Computed values

r2SCAN+rVV10 predicts that a Pca2_1 ZrO2 (011) slab in vacuum (8 cation layers) (1×2 slab, polar c axis, OH⁻ and H⁺ adsorbed on the positive and negative faces respectively, 1 of each per 76 Å² cell) (remark: not checked against measurements) has a CN_eff (cation layer 7 from the polarization's positive face) of 6.3 and a CN_eff (cation layer 8 from the polarization's positive face) of 5.3.

r2SCAN+rVV10 gives a Pca2_1 HfO2 (011) slab in vacuum (8 cation layers) (polar axis along c, under -1.5% biaxial strain, 1 OH⁻ adsorbed on the positive surface and 1 H⁺ on the negative surface per 36 Å² cell) (remark: not checked against measurements) a CN_eff (cation layer 7 from the polarization's positive face) of 6.9 and a CN_eff (cation layer 8 from the polarization's positive face) of 5.4.

r2SCAN+rVV10 predicts that an unsupported (011) nanosheet comprising 12 cationic layers of orthorhombic Pbcn-Hf0.5Zr0.5O2 (indices in the a, b, c = 4.9, 5.7, 5.2 Å setting, Hf/Zr alternating plane by plane, adsorbate-free) (remark: not checked against measurements) has an effective coordination number CN_eff for cation plane 7, starting from the termination with the higher vacuum level of 5.8, an effective coordination number CN_eff for cation plane 8, starting from the termination with the higher vacuum level of 5.8, an effective coordination number CN_eff for cation plane 9, starting from the termination with the higher vacuum level of 5.8, an effective coordination number CN_eff for cation plane 10, starting from the termination with the higher vacuum level of 5.9, an effective coordination number CN_eff for cation plane 11, starting from the termination with the higher vacuum level of 5.6 and an effective coordination number CN_eff for cation plane 12, starting from the termination with the higher vacuum level of 4.5.